{"compound": "C₅TaTi₂W₂", "space_group": "R3̄m, no. 166", "method": "r2SCAN", "modulus of rigidity [GPa]": 195, "Young modulus [GPa]": 488}
{"compound": "(010)-oriented zirconium monosilicide surface", "space_group": "Cmcm, no. 63", "method": "r2SCAN", "work function Φ [eV]": 4.5}